Simulation summary

crystal & space group & case & method & remark & energy of cleavage [J/m2] \\
\hline
VPBr & P6$_{3}$mc & atomically thin sheet, 4-layer slab & PBE+D3(BJ) & - & 0.71 \\
TiSnSe$_{4}$ & C2/m & atomically thin sheet, 1-layer & PBE+D3(BJ) & doubtful & 0.41 \\